First-principles data

- C<sub>14</sub>H<sub>16</sub>O<sub>3</sub> (space group P2<sub>1</sub>/m, no. 11): r2SCAN+rVV10 shifted to the HSE06 gap zero-frequency electronic refractive index 1.83, high-frequency dielectric constant ε<sub>∞</sub> 3.35, refractive index at a wavelength of 589 nm 1.97, Δn(λ → ∞) 0.591, birefringence at 589 nm 0.871, threshold energy for direct absorption of 1 per micrometer 3.11 eV
- AlTeI (space group C2/m, no. 12): r2SCAN+rVV10 V<sub>zz</sub> at the I nucleus 51.5 ×10²¹ V/m², asymmetry parameter of the electric field gradient at I 0.12, abs(C<sub>Q</sub>) for I 857 MHz, max. NQR freq. (I) 256 MHz
- intermetallic HfMoMn<sub>4</sub> (space group F-43m, no. 216): r²SCAN V<sub>zz</sub> at the Hf nucleus 4.78 ×10²¹ V/m², asymmetry parameter of the electric field gradient at Hf 0.56, abs(C<sub>Q</sub>) for Hf 390 MHz, max. NQR freq. (Hf) 80.8 MHz, V<sub>zz</sub> at the Mo nucleus -1.27 ×10²¹ V/m², asymmetry parameter of the electric field gradient at Mo 0.83
- CuSbS<sub>2</sub> (space group C2/c, no. 15): r²SCAN r2SCAN-calculated gap in the absence of spin-orbit effects 1.26 eV [expt.: CuSbS2 (Pnma): band gap = 1.5 eV (approximate)]
- TaVS<sub>4</sub> (tantalum vanadium sulfide) (space group P2/m, no. 10): r2SCAN+rVV10 mean Bader charge on tantalum atoms 2.13 e, mean Bader charge on vanadium atoms 1.54 e, mean Bader charge on sulfur atoms -0.92 e
- PrTbO<sub>2</sub>Br<sub>2</sub> (space group P4mm, no. 99): r2SCAN+rVV10 density-of-states mass of conduction electrons 0.64 m0, effective density of states in the conduction band at 300 K 1.3e+19 per cm³, E<sub>CB2</sub> − E<sub>CB1</sub> 0.24 eV, hole effective mass 1.9 m0, m<sub>h</sub>* (DOS) 5.7 m0, effective density of states in the valence band at 300 K 3.4e+20 per cm³
- intermetallic Ti<sub>3</sub>Nb<sub>2</sub>Ir (space group Cmmm, no. 65), Ir-193 Moessbauer spectrometry: r²SCAN Ir IS vs. Ir metal 1.62 mm/s
- BSF (space group P2<sub>1</sub>/m, no. 11): r2SCAN+rVV10 CBM effective mass 0.50 m0
- intermetallic ScCoPtGa (space group F-43m, no. 216): r²SCAN unscreened plasma frequency 4.18 eV, root-mean-square Fermi velocity 6.25 ×10⁵ m/s, λ × ρ<sub>0</sub> 17.9 ×10⁻¹⁶ Ω m²
- Sr<sub>3</sub>Ta<sub>2</sub>O<sub>7</sub> (strontium tantalum oxide) (space group I4/mmm, no. 139): r²SCAN absorptive part of the interband relative permittivity at 3 eV 0.31, absorptive part of the interband relative permittivity at 5 eV 1.1
- intermetallic Nb<sub>12</sub>IrAu<sub>3</sub> (space group Pmmm, no. 47): r²SCAN absorptive part of the interband relative permittivity at 3 eV 17, absorptive part of the interband relative permittivity at 5 eV 9.5
- Ba2Pt(OH)8 (space group Pbca): r2SCAN shifted to the HSE06 gap n<sub>a</sub>(589 nm) 1.80, index of refraction along b at a wavelength of 589 nm 1.82, c-axis refractive index at 589 nm 1.82